Computed values

subsurface B interstitial at the Sc-terminated ScSi(010) surface, c < a < b axes, B loading 1.7 atoms/nm², preferred subsurface site, 2.15–4.3 Å deep; rev-vdW-DF2; vertical position of B above the clean surface's outermost atoms: -3.29 Å; minimum B–Si interatomic distance: 2.10 Å; minimum B–Sc interatomic distance: 2.26 Å; partial charge on B from Bader analysis: -1.59 e